Within HSE06 on r2SCAN geometries, Mn_Ga at the (111) CTB in GaAs [F-43m] (a rotation twin, charge -1) (remark: not checked against measurements) is found to have a dopant segregation energy at the site closest to the fault plane, taken from the side of the polar fault with the lower dopant energy, negative values meaning segregation is favored of -0.022 eV.

Within r2SCAN+rVV10//rev-vdW-DF2, VAl3(211) [I4/mmm] (outer planes as cut: V/Al/Al/Al at depths of 0.0/0.4/0.8/1.2 Å, axes: 3.8 × 3.8 × 8.3 Å) (remark: not checked against measurements) is found to have a WF of 4.03 eV.

Within r2SCAN meta-GGA, monoclinic (P21/c) Hf0.5Zr0.5O2 with C on 6.25% of the cation sites (stress-free, one quasi-random Hf15Zr15C2O64 cell) (remark: not checked against measurements) is found to have an average high-frequency dielectric constant ε_∞ of 4.54.

Within PBE0-D3(BJ), gaseous MoF6 is found to have a permanent electric dipole moment of 0.00 D, a HOMO eigenvalue of -12.72 eV, a theoretical E_LUMO − E_HOMO of 7.16 eV, a zero-point vibrational correction of 38.1 kJ mol⁻¹, an absolute entropy at 298 K (standard state) of 349 J/(mol K) and a harmonic wavenumber of the strongest infrared band of 747 cm-1.

The 17 O atoms (those within 4 Å of the defect) at an O vacancy holding two H (charge 0; as two H on metals; the missing O was bonded to 4 In; nearest metals In at 2.1 Å, In at 2.2 Å, In at 2.6 Å, In at 2.6 Å and In at 3.5 Å) in In-Ga-O in the amorphous phase (In:Ga at. ratio 2:1) was studied in r2SCAN meta-GGA (remark: not checked against measurements; a learned potential made the glass), where its initial-state ⟨E_B(defect) − E_B(no defect)⟩ for the O 1s level of the same atoms equals 0.19 eV.

the transition state of the gas-phase reaction MoOF4 + Si(OH)(OSiH3)3 → MoO(OSi(OSiH3)3)F3 + HF (singlet path; second reactant: a molecular model of a lone silanol; surface modeled: silica) was studied in ωB97X-D3(BJ), where its bond-forming H···F distance equals 1.21 Å and its Mayer bond order of the forming H-F bond equals 0.42.

Within RPBE on r2SCAN geometries, Rh on Cu's site in CuAl2 [I4/mcm] (remark: not checked against measurements) is found to have a solution energy of Rh relative to bulk Rh and bulk Cu of -1.57 eV.

the gas-phase reaction SiF4 + CH3OH → SiF3OCH3 + HF was studied in ωB97X-D3(BJ), where its Δ‡S at 298 K and 1 bar (singlet PES, referenced to separated reactants) equals -147.2 J/(mol K) and its zero-point energy of the singlet transition state relative to the separated reactants equals -3.0 kJ mol⁻¹.

An O atom (bonded to 3 Ga; 2.97 Å from the defect) at interstitial H (charge -1; as H on metal; nearest metals Zn at 1.6 Å, Zn at 1.7 Å, Zn at 2.4 Å, Zn at 2.8 Å and Ga at 3.5 Å) in Ga-Zn-O in the amorphous phase (Ga:Zn at. ratio 2:1) was studied in r2SCAN meta-GGA (remark: such values missed their lab check; a learned potential made the glass; usually not the lowest form at this charge; includes a lasting rearrangement of the glass), where its ¹⁷O quadrupole coupling C_Q (eQV_zz/h) equals 5.01 MHz and its asymmetry parameter η of the electric field gradient tensor equals 0.61.

Within HSE06 ΔSCF, an O atom (bonded to 2 Si at 1.63 to 1.64 Å with an angle of 144°; 3.4 Å from the defect's centre; 0.5 Å into the amorphous SiO2 from the interface) at a Si dangling bond (backed by three Si, a centre of the Pb family) (charge +1; 1.3 Å into the Si from the interface) in a stack of model of the nitrided Si(110)–SiO2 interface (remark: atoms' shifts narrowly missed their lab check; one small model of the interface) is found to have a ΔBE(O 1s) vs. the interior mean of defect-free amorphous SiO2 of -0.18 eV.

An Ir(Si) center in 4H-SiC (4H polytype, hexagonal (h) Si site, charge +1, no free-carrier scattering, 1e20 defects/cm³) was studied in HSE06 (partly with r2SCAN force constants) + T-matrix and Boltzmann transport (remark: the same calculation in r2SCAN missed its lab check on dopants that give free carriers; the defect's scattering is probably a little low; from a small supercell, whose images affect the defect strongly), where its avg. phonon-defect relaxation rate 1/τ_def (f = 2 THz) equals 5.6 ns⁻¹, its avg. phonon-defect relaxation rate 1/τ_def (f = 3 THz) equals 230 ns⁻¹, its avg. phonon-defect relaxation rate 1/τ_def (f = 4 THz) equals 410 ns⁻¹, its avg. phonon-defect relaxation rate 1/τ_def (f = 6 THz) equals 65 ns⁻¹, its avg. phonon-defect relaxation rate 1/τ_def (f = 8 THz) equals 59 ns⁻¹ and its avg. phonon-defect relaxation rate 1/τ_def (f = 12 THz) equals 83 ns⁻¹.

Within r2SCAN ΔSCF on r2SCAN+rVV10 geometries, a C atom (bonded to 2 H and 2 C; C-C 1.50 Å) of gaseous 1-ethylcyclopentadiene (EtCpH) (isolated molecule) is found to have a C 1s core ionization energy (vacuum-level reference, calibrated using one measured peak) of 290.66 eV, a ΔE_B(C 1s) relative to C bound to 4 H in CH4(g) of -0.18 eV, a ΔBE_initial(C 1s) vs. C bonded to 4 H in CH4(g) of 0.67 eV and a final-state component ΔE_final of the C 1s shift from C bonded to 4 H in CH4 gas of -0.85 eV.